Simulation summary

Q: What does PBE0-D3(BJ) give for the gas-phase reaction Zn(acac)2(OH2) → Zn(acac)2 + H2O (acac: acetylacetonato) (remark: a ligand is only loosely held)?
A: The reactant Zn-O distance to the leaving group is 3.646 Å, the cumulative Wiberg-Mayer bond order of the leaving ligand to the remaining fragment is 0.00, the sum of Bader atomic charges over the leaving ligand in the reactant is -0.02 e and the De to unrelaxed fragments is 32 kJ mol⁻¹.

Task: estimate the PBE0-D3(BJ) result for the gas-phase reaction ZnCl2(OH2) → ZnCl2 + H2O.
Answer: reactant Zn-O distance to the leaving group 2.136 Å, cumulative Wiberg-Mayer bond order of the leaving ligand to the remaining fragment 0.12, relaxed bond force constant k_relaxed for the bond that dissociates 54 N/m, sum of Bader atomic charges over the leaving ligand in the reactant 0.06 e and De to unrelaxed fragments 71 kJ mol⁻¹

Task: estimate the PBE0-D3(BJ) result for the gas-phase reaction Zn(OAc)2 → Zn(OAc) + OAc.
Answer: reactant Zn-O distance to the leaving group 2.010 Å, cumulative Wiberg-Mayer bond order of the leaving ligand to the remaining fragment 0.42, sum of Bader atomic charges over the leaving ligand in the reactant -0.67 e and De to unrelaxed fragments 435 kJ mol⁻¹

Q: What does PBE0-D3(BJ) give for the gas-phase reaction ZnCl(OPh) → ZnCl + OPh?
A: The reactant Zn-O distance to the leaving group is 1.768 Å, the cumulative Wiberg-Mayer bond order of the leaving ligand to the remaining fragment is 0.42, the relaxed bond force constant k_relaxed for the bond that dissociates is 337 N/m, the sum of Bader atomic charges over the leaving ligand in the reactant is -0.64 e and the De to unrelaxed fragments is 305 kJ mol⁻¹.